First-principles data

r2SCAN+rVV10 predicts that Ba2PCl (R-3m) has a magnetic moment per atom of 0.00 Bohr magnetons per atom.
optB86b-vdW predicts that Ge2Sb2Se3S2 (Cm) has a magnetic moment per atom of 0.00 Bohr magnetons per atom.
r2SCAN+rVV10 predicts that LuCBr (C2/m) has a magnetic moment per atom of 0.00 Bohr magnetons per atom.
r2SCAN+rVV10 gives Mo2Se3S (P3m1) a magnetic moment per atom of 0.00 Bohr magnetons per atom.
r2SCAN gives Ca4NiAu (Pmc21) a magnetic moment per atom of 0.00 Bohr magnetons per atom.
HSE06 gives CdTe a magnetic moment per atom of 0.00 Bohr magnetons per atom.
r2SCAN gives LiLuTl6 (Fm-3m) a magnetic moment per atom of 0.00 Bohr magnetons per atom.
r2SCAN+rVV10 predicts that Mg7Si3O13 (P-43n) has a magnetic moment per atom of 0.00 Bohr magnetons per atom.
PBEsol predicts that BaGe5 (P6/mmm) has a magnetic moment per atom of 0.00 Bohr magnetons per atom.
r2SCAN predicts that MgIn2Se4 (P-1) has a magnetic moment per atom of 0.00 Bohr magnetons per atom.
PBEsol predicts that AlTaO4 (P2/c) has a magnetic moment per atom of 0.00 Bohr magnetons per atom.
r2SCAN predicts that LiTi4Si4 (C2/m) has a magnetic moment per atom of 0.00 Bohr magnetons per atom.
r2SCAN+rVV10 gives SrTe2Cl (Cmcm) a magnetic moment per atom of 0.00 Bohr magnetons per atom.
r2SCAN+rVV10 predicts that Sn2(PO4)(OH) (P1) has a magnetic moment per atom of 0.00 Bohr magnetons per atom.
rev-vdW-DF2 gives SnSb2As2 (R-3m) a magnetic moment per atom of 0.00 Bohr magnetons per atom.
r2SCAN+D4 gives CuNbBr3Cl3 (R3) a magnetic moment per atom of 0.00 Bohr magnetons per atom.
HSE06 gives KCaCl3 (Pm-3m) a magnetic moment per atom of 0.00 Bohr magnetons per atom.
r2SCAN gives scheelite CaWO4 a magnetic moment per atom of 0.00 Bohr magnetons per atom.
PBEsol gives GeSb2O5 (C2/c) a magnetic moment per atom of 0.00 Bohr magnetons per atom.
r2SCAN predicts that Hg2WO4 (C2/c) has a magnetic moment per atom of 0.00 Bohr magnetons per atom.
r2SCAN predicts that Rb2NaSbF6 (Fm-3m) has a magnetic moment per atom of 0.00 Bohr magnetons per atom.
optB86b-vdW predicts that CaSeO2 (P3) has a magnetic moment per atom of 0.00 Bohr magnetons per atom.
r2SCAN predicts that KCaBO3 (C2/m) has a magnetic moment per atom of 0.00 Bohr magnetons per atom.
r2SCAN+rVV10 predicts that AuPbSb (P63mc) has a magnetic moment per atom of 0.00 Bohr magnetons per atom.
r2SCAN predicts that SrPdS (Cmcm) has a magnetic moment per atom of 0.00 Bohr magnetons per atom.
r2SCAN gives Y2Ti3O9 (Pna21) a magnetic moment per atom of 0.00 Bohr magnetons per atom.
r2SCAN gives RbBiTe2 (R-3m) a magnetic moment per atom of 0.00 Bohr magnetons per atom.
r2SCAN predicts that ThTe (I41md) has a magnetic moment per atom of 0.00 Bohr magnetons per atom.
r2SCAN+rVV10 predicts that AuSbO4 (Cmmm) has a magnetic moment per atom of 0.00 Bohr magnetons per atom.
r2SCAN+rVV10 predicts that KAg2VS4 (I-42m) has a magnetic moment per atom of 0.00 Bohr magnetons per atom.
r2SCAN gives YRu3Si2 (P6/mmm) (remark: the magnetic order is undecided) a magnetic moment per atom of 0.16 Bohr magnetons per atom.
r2SCAN predicts that Nb6AuPb (Pm-3) has a magnetic moment per atom of 0.00 Bohr magnetons per atom.